r²SCAN gives YSc<sub>2</sub>BN<sub>4</sub> in Pmmm a volumetric mass density of 4.628 g/cm3, an average nearest-neighbor distance of 2.095 angstrom, an a-axis length of 3.035 angstrom, a lattice parameter b of 4.725 angstrom, a lattice constant c of 6.146 angstrom and an average of the 6 shortest interatomic distances from the B site of 2.096 angstrom.
r²SCAN predicts that WRu<sub>8</sub> in I4/mmm has a volumetric mass density of 13.25 g/cm3, an average nearest-neighbor distance of 2.672 angstrom, an a-axis length of 8.089 angstrom, a lattice constant c of 3.801 angstrom and an average of the 12 shortest interatomic distances from the W site of 2.707 angstrom.
r²SCAN predicts that La<sub>3</sub>LuBiSb<sub>3</sub> in Amm2 has a volumetric mass density of 7.141 g/cm3, an average nearest-neighbor distance of 3.188 angstrom, an a-axis length of 4.580 angstrom, a lattice parameter b of 12.95 angstrom, a lattice constant c of 9.145 angstrom and an average of the 6 shortest interatomic distances from the Lu site of 3.158 angstrom.
r²SCAN predicts that Hf3Pd2Sn3 in P-62m has a volumetric mass density of 11.32 g/cm3, an average nearest-neighbor distance of 2.858 angstrom, an a-axis length of 7.643 angstrom, a lattice constant c of 3.202 angstrom and an average of the 12 shortest interatomic distances from the Sn site of 3.129 angstrom.
r²SCAN gives In<sub>2</sub>Al<sub>4</sub>N<sub>5</sub>Sb in P3m1 a volumetric mass density of 5.093 g/cm3, an average nearest-neighbor distance of 2.013 angstrom, an a-axis length of 3.235 angstrom, a lattice constant c of 19.04 angstrom and an average of the 4 shortest interatomic distances from the N site of 1.991 angstrom.
PBEsol gives TaW<sub>2</sub>Al in Fm-3m a volumetric mass density of 15.07 g/cm3, an average nearest-neighbor distance of 2.741 angstrom, an a-axis length of 6.331 angstrom and an average of the 8 shortest interatomic distances from the Al site of 2.741 angstrom.
r²SCAN predicts that NaInSe<sub>2</sub> in I-42d has a volumetric mass density of 4.043 g/cm3, an average nearest-neighbor distance of 2.666 angstrom, an a-axis length of 6.741 angstrom, a lattice constant c of 10.69 angstrom and an average of the 4 shortest interatomic distances from the Se site of 2.739 angstrom.
r²SCAN predicts that CuAgCdSnSe2Te2 in P1 has a volumetric mass density of 5.838 g/cm3, an average nearest-neighbor distance of 2.541 angstrom, an a-axis length of 6.176 angstrom, a lattice parameter b of 6.195 angstrom, a lattice constant c of 7.420 angstrom and an average of the 4 shortest interatomic distances from the Sn site of 2.693 angstrom.